Compound  Symmetry  Functional  Volume [A^3/atom]
GeI3  R-3  PBEsol+D3  38.7
La2CoSiGe  Cm  DFT-r2SCAN  22.8